Calculated properties

At the r²SCAN+U level, Cu4MgCo5O10 in No. 6 shows an enthalpy of formation of -1.23 eV atom⁻¹.
At the DFT (r2SCAN) level, PrZn3WN5 in No. 186 shows an enthalpy of formation of -0.47 eV atom⁻¹.
At the DFT (r2SCAN) level, K5In7 in No. 123 shows an enthalpy of formation of -0.17 eV atom⁻¹.
At the r²SCAN+rVV10 level, cobalt(II) selenide in No. 136 shows an enthalpy of formation of -0.21 eV atom⁻¹. In the lab, CoSe (P63/mmc) shows a formation enthalpy of -14.6 kcal/mol (298 K).